Simulation summary

| Compound | Space group | System | Theory | Remark | Result |
|---|---|---|---|---|---|
| single Pd adatom on bare C54-TiSi2(001) | - | including reactions with the surface | r2SCAN+rVV10 | this method missed its lab check; may include a change of the surface itself; it reacts with the surface, and a lower structure may well be missing; the thin slab distorts; the surface is metastable, as it has a lower form | single-atom adsorption strength relative to the gas-phase atom (higher = more strongly bound) 5.59 eV |
| amorphous In-Ga mixed oxide with a molar In-to-Ga ratio of 1:1 | - | Ga atom (bonded to 4 O at 1.85 to 1.89 Å) (the higher in coupling of 2 such), defect-free quenched configuration #5 | r²SCAN | such values missed their lab check; a learned potential made the glass | ⁷¹Ga QCC (C_Q) 22.7 MHz; EFG asymmetry parameter η 0.66 |
| an extra Ru atom in amorphous MgAl2O4 | - | charge 0, mean over cells | r2SCAN+rVV10 on r2SCAN geometries | not checked against measurements; a learned potential made the glass; an electronic state is unsure | Em (10 Å, from lowest-energy site) 3.07 eV |
| Dy2O3 | No. 206 | bromine at the oxygen position, chemical potentials referenced to the elemental phases | rev-vdW-DF2 with HSE06 band edges | not converged with the cell's size; the guest's 4f shell is frozen; not checked against measurements | E_form (EF at midgap) 4.10 eV; energetically most favorable charge state, Fermi level halfway between VBM and CBM 1 e |
| p(2×2) asymmetric-dimer phase of bare Ge(100) | - | band of the umbrella of CH3 bonded to N (2 modes per cell) at the reacting site after the step SiMe3(NMe2) → SiMe3* + NMe2*, cell area 1.3 nm² | rev-vdW-DF2 | the product may have lower forms | intensity-weighted mean harmonic frequency 1396 cm^-1 |
| bare (110) surface of InP | - | etch step HF(g) → F (on 1 In) + H (on 1 P) (HF splitting its H-F bond, starting over In and P), 1.47 nm² surface cell | HSE06-D3(BJ)//r2SCAN+rVV10 | its k-points omit Γ, so the gap may be too wide | theoretical Eg of the thin slab before reaction, surface states included 2.25 eV; vacuum-referenced highest occupied eigenvalue of the slab prior to the step -5.86 eV; slab LUMO energy vs. vacuum before the reaction step -3.61 eV; theoretical thin-slab band gap including surface states at the transition state 2.24 eV; theoretical band gap of the thin slab with adsorbed products, including surface states 2.24 eV |
| HfHCpN adsorbed on Hf/N-terminated HfN(100) | - | - | r2SCAN+rVV10//rev-vdW-DF2 | the same calculation in rev-vdW-DF2 missed its lab check | formation energy w.r.t. Hf(s) + CH4(g) + NH3(g) + H2(g) 2.86 eV |
| uncovered (111) face of palladium | - | C atom (in C6H14NSi; bonded to 3 H and C; one of 4 alike) of reacted SiH3(NiPr2) (split into C6H14NSi (on Pd) and 3 × H (on Pd)), surface concentration Γ = 0.95 nm⁻² | r2SCAN on r2SCAN+rVV10 geometries | other products may be lower | Q_Bader of C (ground state) 0.02 e; spread of the C 1s initial-state shifts across like atoms (highest minus lowest) 0.14 eV |
| zinc-blende AlN co-doped with 2.08% Ti on the cation sublattice and 2.08% C on the anion sublattice | - | σ = 0, single SQS configuration, Al47TiCN47 | r2SCAN+rVV10 | - | effective coordination number of aluminum 4.0; mean bond length around Al 1.893 Å; effective coordination number of titanium 4.0; mean bond length around Ti 1.935 Å; effective coordination number of nitrogen 4.0; mean bond length around N 1.893 Å |
| the gas-phase protolysis GeH4 + (CH3)3CNH2 → GeH3NHC(CH3)3 + H2 | - | - | ωB97M-V//ωB97X-D3(BJ) | - | Eckart tunneling coefficient of the highest-lying transition state at 100 °C 4.1; Eckart tunneling coefficient of the highest-lying transition state at 200 °C 2.2; Eckart tunneling coefficient of the highest-lying transition state at 300 °C 1.7; Eckart tunneling coefficient of the highest-lying transition state at 400 °C 1.4 |
| ordered Hf0.5Zr0.5O2 | No. 7 | aluminum-aluminum pair (Al_Hf–Al_Zr), polar orthorhombic phase, Hf and Zr in alternate (001) planes, charge -1, spin 1/2, about C1 symmetry, nucleus: Al with 6 O at 1.85 to 1.99 Å, part of the defect, 1.99 Å from the atom with the most spin | r2SCAN on HSE06 geometries | this charge is never the stable one; the isotropic part lacks core polarization | isotropic hyperfine parameter a for ²⁷Al -22.1 MHz; b(²⁷Al) = (A∥ − A_iso)/2 0.68 MHz |
| bilayer of GaSe-type GaInS2 (S-Ga-In-S from the bottom) on GaSe-type GaInS2 (S-In-Ga-S from the bottom) midway between AbbA BaaB and AbbA CbbC stacking | - | stacking listed bottom to top, anions in uppercase | r2SCAN+rVV10 | not checked against measurements | E_rel vs. AbbA BaaB stacking 17.16 meV per unit cell; interlayer distance between facing atomic planes 3.260 Å |
| amorphous oxide with a metal composition of In:Ga:Zn = 1:1:2 | - | Zn atom (neighbours O at 1.89, 1.98, 2.04 and 2.07 Å; nearest metal Ga at 2.70 Å; 3.66 Å from the defect) at an O vacancy (charge +2; the missing O was bonded to 2 In and 1 Ga; nearest metals In at 2.3 Å, In at 2.3 Å, Ga at 3.2 Å, Ga at 3.3 Å and Ga at 3.3 Å) | LAK ΔSCF on r2SCAN geometries | not checked against measurements; a learned potential made the glass; includes a lasting rearrangement of the glass; without the cell's charged background, about 0.2 eV higher per unit of positive charge | Zn 2p chemical shift in binding energy, referenced to the average of all Zn sites in the defect-free film -0.14 eV |
| tetragonal (P42/nmc) Hf0.5Zr0.5O2 with Sc on 3.12% of the cation sites and F on 1.56% of the anion sites | - | stress-free, one quasi-random Zr16Hf15ScO63F cell | HSE | not checked against measurements | smallest of the three pseudocubic lattice parameters 5.069 Å; intermediate edge length of the pseudocubic cell 5.069 Å; largest pseudocubic lattice parameter 5.197 Å |
| Pca2_1 HfO2 (011) slab in vacuum (8 cation layers) | - | c as polar axis, positive polar surface functionalized with OH⁻ and negative one with H⁺, areal density 2 per 37 Å² each | LDA on r2SCAN+rVV10 geometries | not checked against measurements; includes the effect of the field from its faces' net charge; the bare film is only metastable; it may have no barrier to the lower form; only metastable | E_ads per charge pair put on the faces of the bare film by taking up H2O (negative if favourable) -2.128 eV |
| wurtzite GaN | - | copper at the gallium position, neutral defect with 2 unpaired electrons, concentration 1 × 10²⁰ cm⁻³ | PBEsol (partly with r2SCAN force constants) + T-matrix and Boltzmann transport | the same calculation in r2SCAN missed its lab check; leaves out scattering by the defect's spin or reorientation; rough, as its electronic state depends on the k-points; sensitive to a small gap between the defect's levels | mean rate of pure mass-difference scattering of phonons by defects at 1 THz 0.00038 ns⁻¹; mean rate of pure mass-difference scattering of phonons by defects at 1.5 THz 0.0020 ns⁻¹; mean rate of pure mass-difference scattering of phonons by defects at 2 THz 0.0067 ns⁻¹; mean rate of pure mass-difference scattering of phonons by defects at 3 THz 0.042 ns⁻¹; mean rate of pure mass-difference scattering of phonons by defects at 4 THz 0.25 ns⁻¹; mean rate of pure mass-difference scattering of phonons by defects at 6 THz 1.2 ns⁻¹ |